Calculated properties

compound & space group & method & remark & mixing energy relative to In$_{6}$P$_{2}$As$_{3}$Sb and Al$_{6}$P$_{2}$As$_{3}$Sb in the Pmm2 structure [meV atom⁻¹] \\
\hline
Al3 As3 In3 P2 Sb1 & Pmm2 & LAK & doubtful: it includes the strain energy of another functional's geometry & 25.10 \\